4H-SiC(0001), with one OH on each top Si atom, reaction O-H* + SiMe3(NMe2) → O-SiMe3* + HNMe2 (first ligand exchange), 0.98 nm² supercell; r²SCAN+rVV10 (remark: on the hexagonally stacked one of this polytype's two terraces); zero-point energy correction to the activation energy from the adsorbed state: 0.03 eV; ZPE contribution to the saddle-point energy relative to the separated reactants: 0.02 eV; change in the pre-reaction adsorption energy on including ZPE: 0.00 eV; difference in zero-point energy between the separated products and the separated reactants (products minus reactants): 0.03 eV
F-covered Si(111), reaction H2(g) + F* → H* + HF(g) (exchange with a surface group; the two bonds swap partners) at a surface Si atom, 1.15 nm² cell; r²SCAN+rVV10; zero-point energy correction to the activation energy from the adsorbed state: 0.04 eV; ZPE contribution to the saddle-point energy relative to the separated reactants: 0.08 eV; change in the pre-reaction adsorption energy on including ZPE: 0.04 eV; difference in zero-point energy between the separated products and the separated reactants (products minus reactants): 0.12 eV
m-HfO₂(1̄11) (clean), reaction MoF6 → MoF5* + F* (dissociative adsorption), 1.31 nm² supercell; r²SCAN+rVV10 (remark: the saddle covers only a later part of the step); ΔZPE‡ from the initial state of the path: 0.00 eV; ZPE contribution to the saddle-point energy relative to the separated reactants: 0.02 eV
α-cristobalite SiO2(101) with 4.9 single silanols per nm², reaction O-Hf(C5H5)(NMe2)2* + NH3 → O-Hf(C5H5)(NH2)(NMe2)* + HNMe2 (co-reactant's ligand exchange; following O-H* + HfCp(NMe2)3 → O-Hf(C5H5)(NMe2)2* + HNMe2; the grafted Hf is bonded to one O of the surface), 1.63 nm² cell; r²SCAN+rVV10; zero-point energy correction to the activation energy from the adsorbed state: -0.12 eV; ZPE contribution to the saddle-point energy relative to the separated reactants: -0.02 eV; change in the pre-reaction adsorption energy on including ZPE: 0.10 eV
Mo(110) clean surface, reaction W(CO)6 → W(CO)5* + CO* (dissociative adsorption), 1.12 nm² supercell; r²SCAN+rVV10; zero-point energy correction to the activation energy from the adsorbed state: -0.02 eV; ZPE contribution to the saddle-point energy relative to the separated reactants: -0.12 eV; change in the pre-reaction adsorption energy on including ZPE: -0.11 eV; ΔE_ZPE of the product state, referenced to the separated reactants: -0.11 eV
Al(111) clean surface, reaction Hf(NMe2)4 → Hf(NMe2)3* + NMe2* (dissociative adsorption), 1.10 nm² supercell; r²SCAN+rVV10 (remark: crowded by its periodic images; the saddle covers only part of the step; the saddle may be that of another motion); zero-point energy correction to the activation energy from the adsorbed state: -0.06 eV; ZPE contribution to the saddle-point energy relative to the separated reactants: -0.02 eV
adsorbate-free Ge(001)-(2×1), reaction SiHCl3(g) → SiCl3* + H* (dissociative adsorption) at the two atoms of one dimer (bare Ge and bare Ge), 2.56 nm² supercell; r²SCAN+rVV10; zero-point energy correction to the activation energy from the adsorbed state: -0.05 eV; ZPE contribution to the saddle-point energy relative to the separated reactants: -0.04 eV; change in the pre-reaction adsorption energy on including ZPE: 0.01 eV; ΔE_ZPE of the product state, referenced to the separated reactants: -0.01 eV
hydroxylated hexagonal La₂O₃(0001) at a coverage of 10.0 OH per nm², reaction O-H* + Hf(NEtMe)4 → O-Hf(NEtMe)3* + HNEtMe (first ligand exchange), 1.20 nm² supercell; r²SCAN+rVV10 (remark: crowded by its periodic images); zero-point energy correction to the activation energy from the adsorbed state: -0.10 eV; ZPE contribution to the saddle-point energy relative to the separated reactants: -0.07 eV
otherwise H-terminated Si(001)-(2×1), reaction AsH2* + H* → AsH* + H2(g) (elimination from an adsorbed fragment; the group's H leaves with the other site's H) at the two atoms of one dimer (Ge-AsH2 and Ge-H), 2.36 nm² supercell; r²SCAN+rVV10; zero-point energy correction to the activation energy: -0.10 eV
otherwise clean Ge(001)-(2×1) surface, reaction PH2* → PH* + H* (decomposition of an adsorbed fragment; the group's H moves to a surface Ge atom that is three or more bonds from its site, and its P atom bonds to a surface Sn atom that is bonded to its site) at the two atoms of one dimer (Ge-PH2 and Sn-H), 2.56 nm² supercell; r²SCAN+rVV10; zero-point energy correction to the activation energy: -0.12 eV; zero-point energy correction to the reaction energy: -0.02 eV
W(110) + 0.9 F nm⁻² (terrace), etch step *WF3 + *F → WF4(g) (the W is an adatom, and takes F from the terrace), 1.13 nm² supercell; r²SCAN+rVV10; ZPE correction to the activation energy: -0.02 eV
AlN(10-10), with one NH2 on each top Al and one H on each top N, reaction N-AlMe2* + H → N-AlMe* + CH4 (ligand's removal by a hydrogen atom; following N-H* + AlMe3 → N-AlMe2* + CH4; the grafted Al is bonded to one N and one NH2 of the surface), 0.93 nm² cell; r²SCAN+rVV10; zero-point energy correction to the activation energy from the adsorbed state: -0.01 eV; ZPE contribution to the saddle-point energy relative to the separated reactants: 0.08 eV; change in the pre-reaction adsorption energy on including ZPE: 0.09 eV; difference in zero-point energy between the separated products and the separated reactants (products minus reactants): 0.22 eV